Computed values

Compound & Space group & Method & Remark & ΔHf [eV/atom] \\
\hline
tetragonal TaZnAl2 & P4/mmm & DFT-r2SCAN & - & -0.20 \\
tetragonal Y2TiRh3 & P4/mmm & SCAN+rVV10 & doubtful: it includes the strain energy of another functional's geometry & -0.89 \\
AlGa3AsSb3 & Pmm2 & DFT-HSE06 & - & -0.31 \\
hexagonal CaRh3SiGe & P-6m2 & AM05 & - & -0.80 \\
orthorhombic Zr2NbIr & Ama2 & GAM & - & -0.29 \\
monoclinic SnCdS2 & C2 & optB88-vdW & - & -0.61 \\
tetragonal CuGa5Te8 & P-42m & PBEsol+D3(BJ) & doubtful: it includes the strain energy of another functional's geometry & -0.19 \\
tetragonal CaCu2GeSi & I4mm & DFT (LDA) & - & -0.45 \\